{"formula": "trigonal C6PbSi5", "sg": "P31m", "xc": "DFT (r2SCAN)", "computed bandgap [eV]": 2.38}
{"formula": "monoclinic cesium lanthanum yttrium sulfide Cs3LaY2S6", "sg": "Cm", "xc": "DFT (PBEsol)", "computed bandgap [eV]": 2.29}
{"formula": "tetragonal AsBaBrMg", "sg": "P4/nmm", "xc": "DD-RSH-CAM", "computed bandgap [eV]": 2.07}
{"formula": "cubic aluminum arsenate", "sg": "F-43m", "xc": "B1WC", "computed bandgap [eV]": 5.89}